Computed values

According to r²SCAN+SOC, the point defect B_S (site 1 of 2) in O1 P3 S4 Sc8 (R-3m) (substitution level 1/8) (remark: doubtful: it includes the strain energy of another functional's geometry) has a substitution energy of 2.7 eV.

According to DFT (LDA), the point defect Sn_As (site 2 of 2) in As3 In5 P2 (F222) (substitution level 1/9) (remark: doubtful: it includes the strain energy of another functional's geometry) has a substitution energy of 1.4 eV.

According to r²SCAN-L, the point defect Pb_Ga (5-fold site) in Al1 Ca2 Ga3 Zn4 (C222) (substitution level 1/9) (remark: doubtful: it includes the strain energy of another functional's geometry) has a substitution energy of 0.7 eV.

According to hybrid DFT (HSE06), P substituting for Sb (site 2 of 3) in Al6AsSb5 (C2) (1 in 20) (remark: doubtful: it includes the strain energy of another functional's geometry) has a substitution energy of -0.5 eV.

At the DFT (PBEsol) level, As substituting for O (2-fold site) in Ba5Cr5O14 (P-3m1) (1 in 14) (remark: not the ground state) shows a substitution energy of 4.5 eV.

At the DFT (PBEsol) level, the point defect Bi_Te (site 2 of 2) in In3 La1 Te6 Y2 (C2/m) (substitution level 1/18) shows a substitution energy of 1.4 eV.

At the MACE-MPA-0 (machine-learned potential) level, the point defect Zr_Hf (site 2 of 4) in Hf9 In2 Ti1 (P4/mmm) (substitution level 1/18) shows a substitution energy of -0.1 eV.

According to hybrid DFT (HSE06), the point defect P_As in As2 B1 K3 (C2/c) (substitution level 1/8) has a substitution energy of -0.1 eV.

According to DFT (r2SCAN), Cu substituting for Ga in CaRh2GaSi (P4/nmm) (1 in 6) has a substitution energy of 1.1 eV.

At the MS-B86bl level, the point defect O_As (site 2 of 3) in As5 In6 P1 (R3) (substitution level 1/20) (remark: doubtful: it includes the strain energy of another functional's geometry) shows a substitution energy of -0.4 eV.

According to DFT (PBEsol), the point defect O_F (next to 1 Hf and 1 Li) in Ca1 F8 Hf1 Li2 (I-4) (substitution level 1/32) has a substitution energy of 3.9 eV.

According to WC, the point defect Pd_Ni in La4 Ni1 Pt3 (Pmm2) (substitution level 1/4) (remark: doubtful: it includes the strain energy of another functional's geometry) has a substitution energy of -1.4 eV.

At the DFT (r2SCAN) level, Zn substituting for Ga in Zr2PdNiCu2Ga2 (P-4m2) (1 in 8) shows a substitution energy of 0.5 eV.

According to MACE-MPA-0 (machine-learned potential), the point defect Pt_Pd (site 2 of 2) in Ag3 Ni1 Pd2 Sn2 (Pm) (substitution level 1/8) has a substitution energy of 0.1 eV.

According to DFT (PBEsol), the point defect Ga_Ge in skutterudite SrPt₄Ge₁₂ (substitution level 1/24) has a substitution energy of 0.1 eV.

According to DFT (PBEsol), the point defect Si_Cu in L12 AuCu₃ (Pm-3m) (substitution level 1/24) has a substitution energy of -0.1 eV.